crystal, space group, theory, result
Sc4SbTe3, Pm-3m, r²SCAN, density ρ 5.59 g/cm^3; E_hull (compound itself excluded from the hull) 55 meV per atom; cohesive energy of the solid 4.43 eV atom⁻¹; DOS at the Fermi level 0.62 per eV per atom
Zr5Pt2Pb, Cmcm, r²SCAN, density ρ 10.32 g/cm^3; cohesive energy of the solid 5.99 eV atom⁻¹; DOS at the Fermi level 0.752 per eV per atom
LiIr2Sn3, P63/mmc, r²SCAN, density ρ 11.45 g/cm^3; E_hull (compound itself excluded from the hull) 48 meV per atom; cohesive energy of the solid 4.57 eV atom⁻¹; DOS at the Fermi level 0.24 per eV per atom
CaRu2H6, Pnma, r²SCAN, density ρ 5.64 g/cm^3; E_hull (compound itself excluded from the hull) 32 meV per atom; cohesive energy of the solid 3.51 eV atom⁻¹
HfTa2Nb3Ga2, Pmm2, r²SCAN, density ρ 11.30 g/cm^3; E_hull (compound itself excluded from the hull) 145 meV per atom; cohesive energy of the solid 6.07 eV atom⁻¹; DOS at the Fermi level 1.20 per eV per atom
Zr2BeBC2, R-3m, r²SCAN, density ρ 5.75 g/cm^3; cohesive energy of the solid 6.88 eV atom⁻¹; DOS at the Fermi level 0.195 per eV per atom
NiPt3O4, Cmmm, r²SCAN+U, density ρ 11.89 g/cm^3; E_hull (compound itself excluded from the hull) 80 meV per atom; DOS at the Fermi level 0.21 per eV per atom
Be4NbVN6, P1, r²SCAN, density ρ 4.06 g/cm^3; E_hull (compound itself excluded from the hull) 43 meV per atom; cohesive energy of the solid 5.67 eV atom⁻¹
ordered Ta0.25Nb0.75C, Cmmm, r²SCAN, density ρ 9.39 g/cm^3; E_hull (compound itself excluded from the hull) 13 meV per atom; cohesive energy of the solid 7.87 eV atom⁻¹; DOS at the Fermi level 0.33 per eV per atom
Ca2Th2N3, R-3m, optB86b-vdW, density ρ 7.07 g/cm^3; E_hull (compound itself excluded from the hull) 26 meV per atom; DOS at the Fermi level 0.39 per eV per atom
In4Sn, I4/m, r²SCAN+rVV10, density ρ 7.39 g/cm^3; cohesive energy of the solid 2.77 eV atom⁻¹; DOS at the Fermi level 0.45 per eV per atom
Li2ThS3, C2/m, r²SCAN, density ρ 4.43 g/cm^3; E_hull (compound itself excluded from the hull) 38 meV per atom; cohesive energy of the solid 4.87 eV atom⁻¹
RbNa2CoV2O8, P-3m1, r²SCAN+rVV10, density ρ 3.95 g/cm^3; E_hull (compound itself excluded from the hull) 48 meV per atom; cohesive energy of the solid 5.15 eV atom⁻¹
Y3Ta3OsIr4PtSb6, P-62m, r²SCAN, density ρ 12.33 g/cm^3; E_hull (compound itself excluded from the hull) 241 meV per atom; cohesive energy of the solid 5.85 eV atom⁻¹; DOS at the Fermi level 0.52 per eV per atom
LiNbCoIn, F-43m, r²SCAN, density ρ 7.90 g/cm^3; E_hull (compound itself excluded from the hull) 117 meV per atom
Hg2Ta3Se6, P-3m1, r²SCAN+rVV10, density ρ 9.32 g/cm^3; E_hull (compound itself excluded from the hull) 12 meV per atom; cohesive energy of the solid 4.64 eV atom⁻¹; DOS at the Fermi level 0.33 per eV per atom